r2SCAN+rVV10 gives the band of the antisymmetric Ga-O stretch of OH bonded to Ga (one mode per cell) at the reacting site before the step Ga-O-H* + HfCl4 → Ga-O-HfCl3* + HCl (earlier: GaMe3 binds at O-H and loses Me as CH4, then H2O replaces the grafted group's Me with OH, releasing CH4 (twice)) on (101)-oriented alpha-cristobalite SiO₂ with 4.9 Q3 Si-OH surface sites per nm² (in-plane cell area of 1.6 nm²) (remark: not checked against measurements; less sure, as it couples to atoms that were held) an infrared intensity (per cell, field normal to the surface) of 5.2 km/mol.